DFT results

According to DFT-HSE06, Au_{Co} in Ta2Co (I4/mcm, no. 140) (1 in every 8 substituted) has a ΔE_sub of 0.29 eV.

At the DFT (LDA) level, the (11-20) face of BaSiF6 (barium silicofluoride) (R-3m, no. 166) (thickness t = 7.2 Å) (remark: doubtful: it includes the strain energy of another functional's geometry) shows a surface energy of 0.49 J/m².

According to LAK, the (100) surface of Ag2SiS3 (Cmc21) (17.1 Å film) has an electron affinity (EA) of 3.58 eV.

According to DFT-HSE06, an ordered CuIn0.5Al0.5Te2(100) slab (I-42m, no. 121) (thickness t = 15.2 Å) has a calculated VBM–CBM gap of 1.27 eV.